Computed values

Compound  Symmetry  Functional  Result
Sc₄Zr₃NbN₈  I4/mmm, tetragonal  r2SCAN  logarithmic average phonon frequency ω_log in r2SCAN 35.5 meV; intrinsic London penetration depth calculated with r²SCAN 44 nm; ξ0 (clean limit, r2SCAN) 211 nm; r2SCAN superconducting gap anisotropy on the Fermi surface 64 %; λ⟨ω²⟩ (r2SCAN) 1016 meV²
ScC  Pmmn, orthorhombic  r2SCAN  logarithmic average phonon frequency ω_log in r2SCAN 35.2 meV; intrinsic London penetration depth calculated with r²SCAN 93 nm; ξ0 (clean limit, r2SCAN) 60 nm; r2SCAN superconducting gap anisotropy on the Fermi surface 71 %; λ⟨ω²⟩ (r2SCAN) 1062 meV²
TiV₂C₃  C2/m, monoclinic  r2SCAN  logarithmic average phonon frequency ω_log in r2SCAN 32.8 meV; intrinsic London penetration depth calculated with r²SCAN 57 nm; ξ0 (clean limit, r2SCAN) 34 nm; r2SCAN superconducting gap anisotropy on the Fermi surface 55 %; λ⟨ω²⟩ (r2SCAN) 1362 meV²; superconducting thermodynamic critical field Bc at T = 0 K 130 mT
TmTa5B12  Pmmm  r2SCAN  logarithmic average phonon frequency ω_log in r2SCAN 23.2 meV; intrinsic London penetration depth calculated with r²SCAN 41 nm; ξ0 (clean limit, r2SCAN) 87 nm; r2SCAN superconducting gap anisotropy on the Fermi surface 57 %; λ⟨ω²⟩ (r2SCAN) 1295 meV²
Hf₂TlC  P6₃/mmc, hexagonal  r2SCAN  logarithmic average phonon frequency ω_log in r2SCAN 18.1 meV; λ⟨ω²⟩ (r2SCAN) 167 meV²
LiLa2Mg3  R-3m  r2SCAN  logarithmic average phonon frequency ω_log in r2SCAN 6.8 meV; intrinsic London penetration depth calculated with r²SCAN 85 nm; ξ0 (clean limit, r2SCAN) 135 nm; r2SCAN superconducting gap anisotropy on the Fermi surface 28 %; λ⟨ω²⟩ 87 meV²
Au₂In₃  P3̄m1, trigonal  r2SCAN  logarithmic average phonon frequency ω_log in r2SCAN 4.4 meV; clean-limit London penetration depth 35 nm; ξ0 (clean limit, r2SCAN) 553 nm; r2SCAN superconducting gap anisotropy on the Fermi surface 29 %; λ⟨ω²⟩ (r2SCAN) 43 meV²
LaZnSi  P-6m2  r2SCAN  logarithmic average phonon frequency ω_log in r2SCAN 12.4 meV; intrinsic London penetration depth calculated with r²SCAN 73 nm; ξ0 (clean limit, r2SCAN) 155 nm; r2SCAN superconducting gap anisotropy on the Fermi surface 35 %; λ⟨ω²⟩ (r2SCAN) 152 meV²